First-principles data

| crystal | space group | case | functional | remark | surface energy γ [J/m²] |
|---|---|---|---|---|---|
| (001)-oriented KMgSbTe3 surface | P2_1/m | - | r²SCAN+rVV10 | - | 0.35 |
| (10-14)-oriented hexagonal perovskite Ba3MgSb2O9 surface | - | - | DFT (r2SCAN) | may be polar | 1.19 |
| Ge5TeSe4 | R3m | (11-20) surface | r²SCAN+rVV10 | - | 0.41 |
| Ca2Pd2Sb | Fdd2 | (100) surface | DFT (r2SCAN) | - | 0.79 |
| Mo3Ir | Pm-3n | (221) surface | DFT-PBEsol | - | 3.24 |
| (0001)-oriented MgZn2P2 surface | P-3m1 | - | r²SCAN+rVV10 | - | 0.73 |
| Pb7HgTi12O32 | Cm | (11-1) surface | r²SCAN+rVV10 | - | 0.89 |
| Ag2In2SiSe6 | Cc | (20-1) surface | r²SCAN+rVV10 | perhaps lowered by a distortion | 0.54 |
| (11-20)-oriented Sc4Ti3SnO14 surface | R-3m | - | DFT (r2SCAN) | perhaps lowered by a distortion | 1.17 |
| (111)-oriented B2 YAg surface | - | - | DFT (r2SCAN) | - | 1.18 |
| jervisite (NaScSi2O6) | - | (110) facet | DFT (r2SCAN) | - | 0.97 |
| (010)-oriented SrMg2Rh surface | Cmcm | - | DFT (r2SCAN) | - | 0.60 |
| Ca3Ir | Pnma | (011) surface | DFT (r2SCAN) | - | 0.66 |
| (150)-oriented BaMgO2 surface | Cmcm | - | DFT (r2SCAN) | - | 0.82 |
| Gd3CuO6 | Cmc21 | (131) surface | r²SCAN+U | may be polar | 1.13 |
| (021)-oriented La2Rh3Al5 surface | Ibam | - | DFT (r2SCAN) | - | 1.40 |
| (110)-oriented A15 Mo3Pt surface | - | - | DFT (r2SCAN) | - | 2.98 |
| Th2HgPb5 | Pbam | (031) surface | DFT (r2SCAN) | - | 0.63 |
| (111)-oriented Nb2As4O15 surface | P2_1 | - | DFT (r2SCAN) | - | 0.67 |
| Ag2ZnAl | Pmm2 | (110) surface | DFT (r2SCAN) | - | 0.65 |
| (120)-oriented Sc4AgAlSi4 surface | P4/m | - | DFT (r2SCAN) | - | 1.45 |
| (110)-oriented Ba3YMg4 surface | P4/mmm | - | DFT (r2SCAN) | - | 0.53 |
| In4Sb3Se | I-42m | (105) surface | r²SCAN+rVV10 | perhaps lowered by a distortion | 0.50 |
| (113)-oriented Pd5SnP surface | P4/mmm | - | DFT (r2SCAN) | - | 1.30 |
| (11-23)-oriented V6MnGa surface | R-3m | - | DFT (r2SCAN) | - | 2.54 |
| (1-11)-oriented Lu12Y11NbO26(O2)11 surface | P1 | - | DFT (r2SCAN) | - | 1.09 |
| (120)-oriented KCu7Ga8O16 surface | C2/m | - | DFT (r2SCAN) | - | 0.65 |
| (001)-oriented SbSe2 surface | C2/m | - | r²SCAN+D4 | - | 0.18 |
| (110)-oriented Gd3InO surface | Pm-3m | - | r²SCAN+rVV10 | - | 1.38 |
| (100)-oriented brannerite-type ZnV2O6 surface | - | - | r²SCAN+rVV10 | - | 0.92 |
| (211)-oriented CuHgSe2 surface | I-42d | - | DFT (r2SCAN) | - | 0.35 |
| Be8Cd7ZnSn16P32 | P-4 | (121) surface | DFT (r2SCAN) | may be polar | 0.91 |